DFT results

[PET-MAD-S 1.6 (machine-learned potential)] orthorhombic Ga2InSb3 (Imm2): lowest optical phonon frequency at Γ (imaginary shown as negative) = 49.98 cm^-1
[SCAN] trigonal ordered Hf0.5Zr0.5S2 (P-3m1), neutral V_Zr, pure-element reservoirs, 24-atom supercell (remark: doubtful: it includes the strain energy of another functional's geometry): defect formation enthalpy ΔH_f = 9.8 eV
[SCAN] monoclinic InScSi2O7 (C2), N_O (site 3 of 4), 1 in every 21 substituted: calculated maximum gap around the Fermi energy = 1.865 eV, calculated energy separation between the highest filled and lowest empty states = 1.597 eV
[HSE06@PBE] InP, (110) film, t ≈ 8 Å, outermost P atoms replaced with As: calculated smallest valence-to-conduction band gap at the same k-point = 1.644 eV
[PBEsol] monoclinic Ge5Si (Cm), neutral Ge_i, 30-atom simulation cell, +1% equibiaxial strain parallel to (001): largest atomic shift in the host crystal = 0.183 Å
[PBE] monoclinic ordered Zr0.5Ti0.5VCo2Si2 (Pm): mass density = 6.274 g/cc, mean nearest-neighbour distance = 2.370 Å, length of lattice vector a = 6.135 Å, b lattice parameter = 3.660 Å, cell parameter along the c axis = 6.943 Å, conventional unit-cell parameter β = 90.35 deg
[PBEsol] orthorhombic ordered In0.5Al0.5Bi (Amm2), (010) face, 9.1 Å slab: mean nearest-neighbour distance = 2.945 Å, vertical distance between the film's topmost and bottommost nuclei = 6.616 Å, smallest interatomic separation = 2.833 Å
[PBEsol] InGaAsSb (Pm), neutral In vacancy (site 3 of 3), 24-atom cell: average displacement of first-nearest-neighbor atoms away from the defect site = -0.354 Å, largest atomic shift in the host crystal = 0.583 Å
[PBEsol] rhombohedral Al5BN6 (R3), neutral V_Al (site 2 of 3), 48 atoms per supercell: total magnetic moment per cell = 3 Bohr magnetons, max. atomic spin moment m_s = 0.368 Bohr magnetons
[PBEsol] cubic NbYBa2O6 (Fm-3m), (110) face, 5.9 Å slab: E_surf = 1.2 J/m2
[PBE+D3(BJ)] bulk Janus 2H-MoSSe, I_S, biaxial ε_∥ = +1.5% on (0001), doping level 1/8: length of lattice vector a = 3.260 Å, cell parameter along the c axis = 12.59 Å, average distance from the impurity site to the 3 nearest atoms = 2.761 Å, lattice volume change on a per-atom basis = 2.338 %
[r²SCAN+D3(BJ)] rhombohedral ordered In0.4Ga0.2Al0.4N (R3m), neutral In_Al (site 1 of 2), 30 atoms per supercell: calculated maximum gap around the Fermi energy = 1.030 eV, calculated energy separation between the highest filled and lowest empty states = 1.030 eV